DFT results

Within HSE06 hybrid DFT, near-interfacial Ga_i defect in an a-Al2O3/a-InGaZn4O7 stack (4.7 Å into the amorphous Al2O3 from interface 1, bonded to 5 O at charge +3, bonded to 1 Al + 2 O at charge +1) (remark: one site in one model; a metastable level; not converged with the cell's size; this method missed its lab check) is found to have a transition level above valence band of amorphous InGaZn4O7 (+2/+1) of 2.14 eV, a transition level below conduction band of amorphous InGaZn4O7 (+2/+1) of 0.33 eV, a transition level above valence band of amorphous Al2O3 (+2/+1) of 2.26 eV and a transition level below conduction band of amorphous Al2O3 (+2/+1) of 3.18 eV.
nitrogen substituting for oxygen near the interface of amorphous HfO2 on amorphous InGaZn4O7 (4.0 Å into the amorphous InGaZn4O7 from interface 2, at a site bonded to 1 Ga + 2 Zn) was studied in HSE06 hybrid DFT (remark: one site in one model; a metastable level; the glass itself may hold the carrier; this method missed its lab check), where its transition level above valence band of amorphous InGaZn4O7 (+1/0) equals 1.86 eV, its transition level below conduction band of amorphous InGaZn4O7 (+1/0) equals 0.61 eV, its transition level above valence band of amorphous HfO2 (+1/0) equals 1.89 eV and its transition level below conduction band of amorphous HfO2 (+1/0) equals 3.66 eV.